First-principles data

* decomposition of surface-bound MoI4 to surface-bound MoI3 and I on Mo(110) with 10.7 coadsorbed Si atoms per nm², 1.12 nm² cell: harmonic transition-state theory on optB88-vdW//rev-vdW-DF2 (remark: the same calculation in rev-vdW-DF2 missed its lab check on clean surfaces' barriers; an adsorbed state may be short-lived; may be too fast, as any rise to the separated fragments isn't counted) log10 of the forward rate constant in s⁻¹ at 200 °C 11.9, log10 of the forward rate constant in s⁻¹ at 300 °C 12.0, log10 of the forward rate constant in s⁻¹ at 400 °C 12.1
* wurtzite GaN [P63mc], F on N's site next to Zn on Ga's site, charge -1, atom: Zn with 3 N at 1.96 to 1.99 Å and 1 F at 2.08 Å, part of the defect: r²SCAN ground-state q_Bader(Zn) 1.10 e